Q: What does DD-PBE0 on HSE06 geometries give for Cl on O's site next to Zn on Al's site in alpha-Al2O3 in R-3c (charge +1, spin 1/2, about C1 symmetry, nucleus: Cl with 3 Al at 2.14 to 2.25 Å and 1 Zn at 2.41 Å, part of the defect, 2.7 Å from the atom with the most spin) (remark: the isotropic part lacks core polarization)?
A: The Fermi contact term for ³⁵Cl is 1.13 MHz and the b(³⁵Cl) (with A∥ = a + 2b) is 2.04 MHz.